## hexagonal Au1 Pr5 Pt3 (space group P6<sub>3</sub>/mcm)
r²SCAN results
mass per unit volume: 10.45 g/cm3
energy relative to competing phases: 138 meV per atom
density of states at the Fermi level: 0.75 per eV per atom

## monoclinic Li1 Mo1 O2 (space group P2<sub>1</sub>/m)
r²SCAN results
total magnetic moment per atom: 0.00 μ_B/atom